DFT results

compound, system, method, remark, result
the reaction Si3H8* → SiH3SiH2* + SiH3* on Ni-terminated δ-Ni2Si(100) (axes b < a < c) precovered with 5.7 CO per nm², 1.05 nm² cell, rev-vdW-DF2, "this method missed its lab check on clean surfaces' barriers; the layer rearranges into a higher form than its reference, and a lower one may exist; it may split as it lands; the barrier may be too high, as the path starts above the reactants' lowest state", forward activation barrier from the adsorbed reactant 0.91 eV
the reaction CH3CH2CH2C* → CH3CH2CHC* + H* on Al/Cu-terminated η2-CuAl(001) (axes b < c < a), -, RPBE//rev-vdW-DF2, -, forward activation barrier from the adsorbed reactant 1.14 eV
elementary step MoO2Br2* → MoOBr2* + O* on the Si termination of tetragonal MoSi2(112) at 8.1 nm⁻² Cl precoverage, surface cell area 1.24 nm², optB88-vdW//rev-vdW-DF2, "the same calculation in rev-vdW-DF2 missed its lab check on clean surfaces' barriers; the surface itself rearranges; an adsorbed state may be short-lived; the layer has a lower arrangement that the search missed; the layer rearranges into a higher form than its reference, and a lower one may exist; may include a further rebuilding of the surface", forward activation barrier from the adsorbed reactant 0.28 eV
the reaction Al(CH3CH(CH2)CH3)(N(CH3)2)* → Al(CH3CH(CH2)CH3)* + N(CH3)2* on Al-terminated D023-ZrAl3(110), -, optB88-vdW//rev-vdW-DF2, the same calculation in rev-vdW-DF2 missed its lab check, forward activation barrier from the adsorbed reactant 0.74 eV
reaction Rh(cod)(Cp)* → Rh(cyclo[CCHCHCHCH])(cod)* + H* on Rh(211) precovered with 1.1 (Cp) per nm², "1.78 nm² cell, cod: 1,5-cyclooctadiene", rev-vdW-DF2, "this method missed its lab check on clean surfaces' barriers; an adsorbate's ring lies on the surface, and has nearly left its metal", forward activation barrier from the adsorbed reactant 0.53 eV
CHCHCH(ads) → C2H2(ads) + CH(ads) on Pt(111), -, r2SCAN+rVV10//rev-vdW-DF2, the same calculation in rev-vdW-DF2 missed its lab check, forward activation barrier from the adsorbed reactant 1.14 eV
reaction HfCpCl3* → HfCl3* + (Cp)* on Hf/N-terminated HfN(100), -, RPBE//rev-vdW-DF2, DFT didn't follow the whole path, forward activation barrier from the adsorbed reactant 0.81 eV; TS energy vs. gas-phase reactant -0.63 eV
the reaction SiH2Cl2* → SiHCl2* + H* on Si-terminated Mo3Si(110) precovered with 8.9 Cl per nm², 1.35 nm² cell, rev-vdW-DF2, "this method missed its lab check on clean surfaces' barriers; it may split as it lands; the barrier may be too low, as DFT didn't follow the whole path", forward activation barrier from the adsorbed reactant 1.91 eV
SiHF* → SiF* + H* on the Si-terminated Mo5Si3(110) surface, -, r2SCAN+rVV10//rev-vdW-DF2, "the same calculation in rev-vdW-DF2 missed its lab check; the barrier may be too low, as DFT didn't follow the whole path", forward activation barrier from the adsorbed reactant 0.46 eV
the reaction Ir(MeCp)(cod)* → Ir(cyclo[C(CH2)CHCHCHCH])(cod)* + H* on Ir(111) precovered with 5.6 CO per nm², "1.61 nm² cell, cod: 1,5-cyclooctadiene", RPBE//rev-vdW-DF2, "the reactant is unbound in this method, so this means little", forward activation barrier from the adsorbed reactant 1.01 eV
reaction Ta(HN(CH3)2)(N(CH3)2)2(NH)* → Ta(N(CH3)2)2(NH)* + HN(CH3)2* on N-terminated ε-TaN(10-11), -, rev-vdW-DF2, this method missed its lab check, forward activation barrier from the adsorbed reactant 0.42 eV
reaction AlH3(N(CH3)3)* → AlH3* + N(CH3)3* on Al/Sc-terminated Al3Sc(111) precovered with 2.5 acac per nm², "2.03 nm² cell, acac: acetylacetonate", optB88-vdW//rev-vdW-DF2, "the same calculation in rev-vdW-DF2 missed its lab check on clean surfaces' barriers; it may split as it lands; the barrier may be too high, as the path starts above the reactants' lowest state", forward activation barrier from the adsorbed reactant 1.35 eV
reaction Ni(CH2CHCH2)(Cp)* → Ni(CH2CHCH2)* + (Cp)* on Al/Ni-terminated NiAl(110) precovered with 12.8 Al per nm², surface cell area 0.94 nm², r2SCAN+rVV10//rev-vdW-DF2, "the same calculation in rev-vdW-DF2 missed its lab check on clean surfaces' barriers; the surface itself rearranges; the barrier may be far too high, as the path may not begin at the reactant's lowest pose; the saddle has no imaginary mode on a rigid slab; DFT didn't follow the whole path", forward activation barrier from the adsorbed reactant 1.15 eV; ETS − E(separately adsorbed products) 2.27 eV
"breakdown of surface-bound SiH3SiH2SiH2 to adsorbed SiH3SiH2 and SiH2 fragments on (010)-oriented ScSi (Sc/Si surface termination, unit cell edges c < a < b)", -, RPBE//rev-vdW-DF2, an adsorbate has partly split, forward activation barrier from the adsorbed reactant 0.65 eV
dissociation of adsorbed C2H5 into adsorbed CH3CH and H on Si/Ti-terminated C54 TiSi2(131) (a < b < c setting), -, optB88-vdW//rev-vdW-DF2, the same calculation in rev-vdW-DF2 missed its lab check, forward activation barrier from the adsorbed reactant 0.73 eV
the reaction MoI4* → MoI3* + I* on Mo(110) precovered with 3.6 C2H5 per nm², 1.12 nm² cell, rev-vdW-DF2, "this method missed its lab check on clean surfaces' barriers; an adsorbed state may be short-lived; it may split as it lands; the barrier may be too high, as the path starts above the reactants' lowest state; the saddle has no imaginary mode on a rigid slab; the layer rearranges into a higher form than its reference, and a lower one may exist", forward activation barrier from the adsorbed reactant 0.34 eV
elementary step Si3H8* → SiH3SiHSiH3* + H* on the Si termination of tetragonal WSi2(112) at 8.0 nm⁻² Cl precoverage, surface cell area 1.24 nm², RPBE//rev-vdW-DF2, "the surface itself rearranges; the layer rearranges into a lower form than its reference; the layer has a lower arrangement that the search missed; counts from the reactant's rearranged layer; the top may be too high, as its layer is in a higher form than the reactant's; may include a further rebuilding of the surface; the reactant is unbound in this method, so this means little", forward activation barrier from the adsorbed reactant 2.31 eV
the reaction Ni(tmeda)Cl2* → NiCl2* + tmeda* on Ni/Si-terminated NiSi(010) (axes b < a < c), tmeda: tetramethylethylenediamine, optB88-vdW//rev-vdW-DF2, the same calculation in rev-vdW-DF2 missed its lab check; the surface itself rearranges; it probably has a faster way to split; further bonds break past the saddle, forward activation barrier from the adsorbed reactant 1.07 eV; TS energy vs. gas-phase reactant -1.98 eV
reaction Co(Me-amd)2* → Co(CH3NC(CH2)NCH3)(Me-amd)* + H* on Si-terminated CoSi2(111) precovered with 16.1 Si per nm², "1.49 nm² cell, Me-amd: N,N'-dimethylacetamidinate", rev-vdW-DF2, this method missed its lab check on clean surfaces' barriers, forward activation barrier from the adsorbed reactant 1.40 eV; TS energy vs. gas-phase reactant -2.51 eV
reaction cyclo[CH2CH2CH2CHCHCH]* → chd* + H* on Al/Ru-terminated RuAl(110), "chd: 1,3-cyclohexadiene", r2SCAN+rVV10//rev-vdW-DF2, the same calculation in rev-vdW-DF2 missed its lab check; the slab's lower magnetic state isn't used, forward activation barrier from the adsorbed reactant 0.20 eV
the reaction TiF4* → TiF3* + F* on Al-terminated γ-TiAl(110) precovered with 17.5 Al per nm², 1.37 nm² cell, optB88-vdW//rev-vdW-DF2, the same calculation in rev-vdW-DF2 missed its lab check on clean surfaces' barriers; the saddle has no imaginary mode on a rigid slab, "forward activation barrier from the adsorbed reactant 0.72 eV; TS energy vs. gas-phase reactant -1.03 eV; transition-state destabilisation relative to the clean surface, both energies referenced to the gas (positive = less stable) 0.55 eV"
the reaction CH2CC* → CHCC* + H* on Al/Cu-terminated θ-CuAl2(101), -, RPBE//rev-vdW-DF2, "the surface itself rearranges; the barrier may be far too high, as the path may not begin at the reactant's lowest pose", forward activation barrier from the adsorbed reactant 1.35 eV
reaction Ni(CH3C(O)CHC(CH2)O)(acac)* → Ni(acac)* + CH3C(O)CHC(CH2)O* on Al-terminated Ni2Al3(10-11), acac: acetylacetonate, rev-vdW-DF2, "this method missed its lab check; the barrier may be far too high, as the path may not begin at the reactant's lowest pose", forward activation barrier from the adsorbed reactant 0.87 eV
the reaction SiH2Cl2* → SiHCl2* + H* on Ru/Si-terminated CsCl-type RuSi(110) precovered with 3.1 PF3 per nm², 0.97 nm² cell, rev-vdW-DF2, this method missed its lab check on clean surfaces' barriers; it may split as it lands, forward activation barrier from the adsorbed reactant 0.22 eV